Within r²SCAN-D4//ωB97X-D3(BJ), the gas-phase electron-impact dissociative ionization e + SbF3 → SbF2⁺ + F + 2e (remark: not checked against measurements) is found to have a thermochemical threshold at 0 K of 13.68 eV.
the gas-phase electron-impact dissociative ionization e + SnCl2(OH) → SnCl(OH)⁺ + Cl + 2e was studied in r²SCAN-D4//ωB97X-D3(BJ) (remark: not checked against measurements), where its thermochemical threshold at 0 K equals 11.57 eV.
the gas-phase electron-impact dissociative ionization e + TiCl2Br → TiClBr⁺ + Cl + 2e was studied in ωB97M-V//ωB97X-D3(BJ) (remark: not checked against measurements), where its thermochemical threshold at 0 K equals 12.47 eV.
Within ωB97M-V//ωB97X-D3(BJ), dissociative electron attachment to gas-phase RuOBr2 yielding Br⁻ and RuOBr (remark: not checked against measurements; a ground state's spin is unsure) is found to have a thermochemical threshold at 0 K of -0.37 eV.
the gas-phase dissociative ionization e⁻ + Si(OMe)3(StBu) → Si(OMe)3 + StBu⁺ (rearranged) + 2 e⁻ was studied in B2GP-PLYP-D3(BJ)//ωB97X-D3(BJ) (remark: not checked against measurements), where its thermochemical threshold at 0 K equals 10.39 eV.
Within ωB97M-V//ωB97X-D3(BJ), the W⁺ + H + 2e⁻ channel of gas-phase WH electron ionization (remark: not checked against measurements; includes a large, rough spin-orbit shift) is found to have a thermochemical threshold at 0 K of 10.45 eV.
Within r²SCAN-D4//ωB97X-D3(BJ), the electron-induced breakup of a free Ga(OH2) molecule into atomic gallium, the H2O⁺ cation and 2 outgoing electrons (remark: not checked against measurements) is found to have a thermochemical threshold at 0 K of 12.59 eV.
Cl⁻ formation from gaseous ZrCl4(NH3) by electron-induced ion-pair dissociation, leaving ZrCl3(NH3)⁺ was studied in PBE0-D3(BJ)//ωB97X-D3(BJ) (remark: not checked against measurements), where its thermochemical threshold at 0 K equals 7.40 eV.
Within PBE0-D3(BJ)//ωB97X-D3(BJ), the gas-phase ion-pair formation e⁻ + RuCpCl → RuCp⁺ + Cl⁻ + e⁻ (remark: not checked against measurements) is found to have a thermochemical threshold at 0 K of 7.10 eV.
dissociative electron ionisation of isolated ZrCl(OH)2 (products: ZrCl(OH), OH⁺, 2 e⁻) was studied in PBE0-D3(BJ)//ωB97X-D3(BJ) (remark: not checked against measurements; a ground state's spin is unsure), where its thermochemical threshold at 0 K equals 18.49 eV.
Within CCSD(T)//ωB97X-D3(BJ), the gas-phase dissociative ionization e⁻ + HC3N → NCC⁺ + CH + 2 e⁻ (parent molecule: cyanoacetylene) is found to have a thermochemical threshold at 0 K of 19.91 eV.
Within ωB97M-V//ωB97X-D3(BJ), the gas-phase dissociative ionization e⁻ + SnCpMe3 → SnMe3 + Cp⁺ + 2 e⁻ (remark: not checked against measurements) is found to have a thermochemical threshold at 0 K of 10.76 eV.
Within CCSD(T)//ωB97X-D3(BJ), the gas-phase dissociative ionization e⁻ + WClBr2 → WClBr + Br⁺ + 2 e⁻ (remark: not checked against measurements; a ground state's spin is unsure) is found to have a thermochemical threshold at 0 K of 15.41 eV.
Within r²SCAN-D4//ωB97X-D3(BJ), the gas-phase dissociative electron attachment e⁻ + BEt2Cl → BEt2⁻ + Cl (remark: not checked against measurements) is found to have a thermochemical threshold at 0 K of 5.17 eV.
Within ωB97M-V//ωB97X-D3(BJ), the gas-phase dissociative ionization e⁻ + S(OH)(OiPr) → S(OH) + OiPr⁺ (rearranged) + 2 e⁻ (remark: not checked against measurements) is found to have a thermochemical threshold at 0 K of 8.38 eV.
dissociative electron attachment to gas-phase AlCl2 yielding Cl⁻ and AlCl was studied in ωB97M-V//ωB97X-D3(BJ) (remark: not checked against measurements), where its thermochemical threshold at 0 K equals -0.74 eV.